manganese metagermanate (space group #15) by r²SCAN+U => free path beyond which half of the heat is carried at 300 K by the Boltzmann equation in r2SCAN+U 34.2 nm, share of the heat-carrying phonons' scattering that is by four-phonon collisions at 300 K by the Boltzmann equation in r2SCAN+U 5.8 %
AgCu2AsTe4 (space group I-42m) by Boltzmann equation in r²SCAN+rVV10 (remark: without scattering by electrons) => ratio of the best direction's lattice thermal conductivity to the worst's at 300 K by the Boltzmann equation in r2SCAN 1.42, lattice thermal conductivity in its worst direction at 300 K by the Boltzmann equation in r2SCAN 1.95 W/(m K), mean lattice thermal conductivity at 300 K by the Boltzmann equation in r2SCAN 2.50 W/(m K)
Ag1 Np1 Pt4 (space group #216) by r²SCAN+rVV10 => volume 18 Å³/atom
CsZnTiOF5 (space group Imma) by hybrid DFT (HSE06) => calculated band gap 5.0 eV
MgNiSi2O6 (space group C2/c) by r²SCAN+U => density 3.89 g/cm³, energy above competing phases 14 meV/atom
Bi2 Rh1 Sr1 (space group #63) by r²SCAN+rVV10 => density 9.64 g/cm³, energy above competing phases 42 meV/atom, cohesive energy 3.79 eV/atom, states at Fermi level 0.31 per eV per atom
Mg2NiTa2O8 (space group C2/c) by Boltzmann equation in r²SCAN => share of the lattice thermal conductivity that is tunnelling between modes at 300 K by the Boltzmann equation in r2SCAN 9.92 %, mean width of the phonons, as a share of their frequency, at 300 K by the Boltzmann equation in r2SCAN 1.63 %
Al4 Nb2 Y1 (3 0 1) surface (space group #139) by DFT (r2SCAN) => surface energy 1.9 J/m2